Si5CSn4 (R3m, No. 160), -0.5% biaxial strain in the (11-20) plane by GFN1-xTB (tight binding) -> average volume per atom 22.8 Å³ per atom